gaseous Mn(SiH3)(CO)5⁻, doublet, anion of: pentacarbonyl(silyl)manganese
functional: ωB97X-D3(BJ)
Mn-Si internuclear distance: 2.350 Å
shortest Mn–C bond length (central atom to ligand): 1.789 Å
center-to-ligand d_max(Mn–C): 2.344 Å
smallest C–Mn–C bond angle: 82 °
∠(C–Mn–C)_max: 176 °
θ_min(C–Mn–Si): 82 °